Computed values

| Compound | Space group | Case | Theory | Result |
|---|---|---|---|---|
| Ba2ZrTiO6 | Fm-3m | at 5 GPa | r²SCAN | volume 13.4 Å³ per atom |
| Na3SbFe2O6 | C2/m, No. 12 | - | r²SCAN | magnetic moment 0.00 μB per atom |